With HSE06, we obtain for monoclinic K₃Bi₃Te₂SSe₃ (Cm, #8) (remark: without LO-TO splitting) a highest phonon wavenumber at q = 0 (without LO–TO splitting) of 205 1/cm.
With PET-MAD-S 1.6 (machine-learned potential), we obtain for Hf2ZrN2 (R3m) (remark: without LO-TO splitting) a highest phonon wavenumber at q = 0 (without LO–TO splitting) of 572 1/cm.